Calculated properties

| compound | case | theory | remark | result |
|---|---|---|---|---|
| gaseous Zr(SH) | name: (sulfanyl)zirconium | binary-encounter-Bethe (BEB) theory on Hartree-Fock orbitals with an ωB97M-V threshold | not checked against measurements; a ground state's spin is unsure | rate coefficient for ionization by electron impact (Maxwell–Boltzmann distribution, k_BT_e = 2 eV) 2.6e-15 m³/s; rate coefficient for ionization by electron impact (Maxwell–Boltzmann distribution, k_BT_e = 3 eV) 1.1e-14 m³/s; rate coefficient for ionization by electron impact (Maxwell–Boltzmann distribution, k_BT_e = 5 eV) 4.2e-14 m³/s |
| gaseous CH2=NH | name: methanimine | binary-encounter-Bethe (BEB) theory on G0W0 levels//ωB97X-D3(BJ) | not checked against measurements | rate coefficient for ionization by electron impact (Maxwell–Boltzmann distribution, k_BT_e = 2 eV) 7.9e-17 m³/s; rate coefficient for ionization by electron impact (Maxwell–Boltzmann distribution, k_BT_e = 3 eV) 7.5e-16 m³/s; rate coefficient for ionization by electron impact (Maxwell–Boltzmann distribution, k_BT_e = 5 eV) 5.4e-15 m³/s; rate coefficient for ionization by electron impact (Maxwell–Boltzmann distribution, k_BT_e = 10 eV) 3.1e-14 m³/s |